## AgTlBr2Cl2 (Cm, no. 8)
r2SCAN+D3(BJ) results
V/N: 27.3 Å3/atom